DFT results

Compound & Symmetry & System & Functional & Remark & Result \\
\hline
stannite Cu2CdSiTe4 & I-42m & - & HSE06 hybrid DFT & - & calculated widest gap near the Fermi level 1.350 eV; calculated gap between filled and empty levels 1.350 eV \\
rhombohedral hafnium indium carbide (11-20) & #160 & 4.9 Å film & HSE12s & - & work function 3.61 eV \\
orthorhombic BaInP (100) & #62 & 3.8 Å film & HSE06 hybrid DFT & - & calculated smallest direct gap 0.933 eV \\
tetragonal K3VO8 & #121 & W incorporated on the vanadium sublattice, 1 in 4 & DFT (PBEsol) & - & net spin moment of the cell 1 μB; largest spin moment on one atom 0.272 μB \\
tetragonal LaHf2Ir2 (100) & #139 & 4.5 Å film & DFT (PBEsol) & - & work function 3.64 eV \\
tetragonal mercury(II) selenide & #136 & Ga incorporated on the Hg sublattice, 1 in 16 & DFT (PBEsol) & doubtful & substitution energy -0.27 eV \\
tetragonal Ti2IrPdCu2Al2 & #115 & - & vdW-DF2 & - & density of states within about 0.4 eV of the Fermi level 0.565 states/eV per atom \\
Y3NiCu2Al3 & P31m & neutral Cu-on-Y antisite, 27-atom cell, from the pure elements & PET-OMAD-S (machine-learned potential) & - & defect formation energy 2.10 eV \\
Ti2NbB4 & Immm & (100) surface, 7.6 Å film & HSE06 hybrid DFT & - & work function 3.96 eV \\
tetragonal Co3Pt4Cu (110) & #123 & 7.6 Å film & HISS & doubtful: the cells may be in different spin or electronic states, so their differences needn't come from the stated change & net moment 1.07 μB per atom \\
orthorhombic Lu6AsS4 & #63 & - & r²SCAN+rVV10 & - & volume 20.3 Å³ per atom \\
orthorhombic strontium dioxide (100) & #71 & 6.3 Å film & optB88-vdW & doubtful: it includes the strain energy of another functional's geometry & surface energy 1.02 J/m² \\
monoclinic Fr2Zn2Te3 (010) & #12 & 4.5 Å film & r²SCAN+D3(BJ) & doubtful: the cells may differ in a second way, such as a distortion that only some of them made, so their differences needn't come from the stated change & electron affinity 1.92 eV \\
hexagonal Mg4Pt2GaSi & #187 & - & DFT (PBEsol) & - & bulk modulus 102 GPa \\
MoRh4 & I4/m & (110) surface, 8.5 Å film & optB86b-vdW & - & work function 4.74 eV \\
orthorhombic Ru3Rh2CoAl6 (001) & #71 & 6.3 Å film & HSE03 & - & density of states within about 0.2 eV of the Fermi level 0.365 states/eV per atom \\
Mg3Y3PdCuGa & P-6 & - & r2SCAN meta-GGA & - & energy of formation -0.50 eV per atom \\
Mg2Pb3S3Se2 & R-3m & (11-20) surface, 8.0 Å film & r2SCAN meta-GGA & - & ionization potential 5.28 eV \\
orthorhombic Ba2SnBi2 & #71 & - & HSE06 hybrid DFT & - & calculated band gap 0.00 eV \\
Cd2Sn2PSb3 & C2 & - & PET-OMAD-S (machine-learned potential) & - & shear modulus (Hill average) 20.41 GPa; Young's modulus (Hill average) 53.38 GPa; Poisson's ratio (Hill average) 0.308; longitudinal speed of sound in a polycrystal 3.608 km/s; transverse speed of sound in a polycrystal 1.901 km/s; elastic Debye temperature 200.3 K \\
Ag6Al & R-3 & (11-20) surface, 7.6 Å film & DFT (PBEsol) & - & work function 4.28 eV \\
orthorhombic antimony sulfide bromide & #62 & neutral S-on-Sb antisite, 24-atom cell & DFT-LDA & doubtful: the moment doesn't fit the electron count, so bands are partly filled on this k-mesh & net spin moment of the cell 0.784 μB; largest spin moment on one atom 0.235 μB \\
rhombohedral MoRu10Co & #148 & - & vdW-DF3-opt1 & - & density of states within about 0.4 eV of the Fermi level 1.122 states/eV per atom \\
NaCl-type gallium monoarsenide & - & - & r2SCAN meta-GGA & - & density of states within about 0.4 eV of the Fermi level 0.464 states/eV per atom \\
ZrNb4CrC6 & P2/m & neutral C interstitial, 24-atom cell & DFT (PBEsol) & not the ground state & density of states within about 0.4 eV of the Fermi level 0.408 states/eV per atom; net spin moment of the cell 0.000 μB; largest spin moment on one atom 0.000 μB \\
cubic Ti3Sb (111) & #221 & 7.1 Å film & DFT (PBEsol) & - & density of states within about 0.2 eV of the Fermi level 1.377 states/eV per atom \\
tetragonal CeRh2Ge2 (100) & #139 & 8.2 Å film & LDA+SOC & - & density of states within about 0.2 eV of the Fermi level 2.070 states/eV per atom; largest spin moment on one atom 0.482 μB; largest orbital moment on one atom, in size 0.582 μB \\
tetragonal Li2Cu2TiS4 (001) & #121 & 16.8 Å film & r2SCAN meta-GGA & - & mean distance to the nearest neighbour 2.290 Å; distance between the film's outermost nuclei 15.40 Å; shortest distance between two atoms 2.208 Å \\
orthorhombic Li2BF5 & #70 & Si incorporated on the B sublattice, 1 in 4 & SOGGA & - & net spin moment of the cell 1 μB; largest spin moment on one atom 0.283 μB \\
trigonal Hf4SSe6Te & #156 & neutral Se vacancy (site 1 of 6), 36-atom cell, from the pure elements & HSE06+D3(BJ) & doubtful: it includes the strain energy of another functional's geometry & defect formation energy 4.39 eV \\
orthorhombic La2GaAlSi4 & #38 & - & r2SCAN meta-GGA & - & density of states within about 0.4 eV of the Fermi level 0.427 states/eV per atom \\
monoclinic Li4Ba2SrCaP4 & #12 & - & DFT (PBEsol) & - & energy of formation -0.98 eV per atom \\